DFT results

HSE06 (partly with r2SCAN force constants) + T-matrix and Boltzmann transport predicts that S on O's site in alpha-Al2O3 (R-3c) (neutral, averaged over directions) (remark: the same calculation in r2SCAN missed its lab check) has a lattice thermal conductivity at 300 K (1e17 defects/cm³) of 37.3 W/(m K), a lattice thermal conductivity at 300 K (1e18 defects/cm³) of 37.3 W/(m K), a lattice thermal conductivity at 300 K (1e19 defects/cm³) of 36.6 W/(m K), a lattice thermal conductivity at 300 K (1e20 defects/cm³) of 31.9 W/(m K) and a lattice thermal conductivity at 300 K (1e21 defects/cm³) of 20.0 W/(m K). HSE06 on r2SCAN geometries predicts that the 28 In atoms in a-In–Ga–Zn–O with cation ratio In:Ga:Zn = 2:1:2 (undefected host, quenched structure no. 4) (remark: such values missed their lab check, which had only other elements; a learned potential made the glass) has a mean size of the quadrupole coupling C_Q of ¹¹⁵In (over all) of 201 MHz, a mean size of the quadrupole coupling C_Q of ¹¹⁵In (over the 14 bonded to 5 O) of 213 MHz and a mean size of the quadrupole coupling C_Q of ¹¹⁵In (over the 13 bonded to 6 O) of 190 MHz.